HSE gives a Li dopant on an Al site (site 2 of 3) in MoAl5 (P6322, No. 182) (with 2.5% lithium) a density of states within about 0.4 eV of the Fermi level of 0.147 states/eV per atom.

HSE predicts that the (11-20) surface plane of Ti2CuAl4 (R3m, No. 160) (slab thickness = 4.2 Å) (remark: doubtful: the cells may differ in a second way, such as a distortion that only some of them made, so their differences needn't come from the stated change) has a work function of 4.06 eV.

GGA-PBEsol gives a Zr dopant on a Sc site in YScCu2Ga2 (P-3m1, No. 164) (site fraction 1/6) a density of states within about 0.4 eV of the Fermi level of 0.583 states/eV per atom.

HISS predicts that a 2D form of CeH2P2O6 has an electron affinity of 4.18 eV.